Simulation summary

PBEsol run on RuIr4 (I4/m), (100) surface, 12.1 Å film finished: γ_surf = 3.76 J/m2
r2SCAN+D4 run on (100)-oriented ordered In0.5Al0.5S surface (I4/mcm), thickness t = 7.8 Å finished: γ_surf = 0.23 J/m2
PBEsol run on (101)-oriented Ti5NiGa4 surface (P4/mmm), thickness t = 11.0 Å finished: γ_surf = 2.21 J/m2
PET-OMAD-S (machine-learned potential) run on Ga2PAs (P21/m), (010) surface, 17.6 Å film finished: γ_surf = 0.75 J/m2
PBEsol run on SrCaMgAsSb (Cmc21), (100) surface, 4.5 Å film finished: γ_surf = 0.75 J/m2
HSE06 run on Sr3YZn4 (P4/mmm), (110) surface, 13.2 Å film (remark: doubtful: it includes the strain energy of another functional's geometry) finished: γ_surf = 0.65 J/m2
r2SCAN run on (110)-oriented Pd5Ag3 surface (Fmmm), thickness t = 9.1 Å finished: γ_surf = 1.27 J/m2
BLYP run on (110)-oriented HfRu2Ge surface (Fm-3m), thickness t = 6.6 Å (remark: doubtful: it includes the strain energy of another functional's geometry) finished: γ_surf = 1.44 J/m2